| compound | theory | dipole moment [D] | orbital energy of the HOMO [eV] | calculated energy difference between the LUMO and the HOMO [eV] | E_ZPVE [kJ mol⁻¹] | standard absolute molar entropy, 298 K [J/(mol K)] | harmonic wavenumber of the most intense infrared absorption [cm⁻¹] |
|---|---|---|---|---|---|---|---|
| gaseous GeCl2(NH2)2 | PBE0-D3(BJ) | 1.77 | -8.27 | 7.35 | 145.4 | 371 | 577 |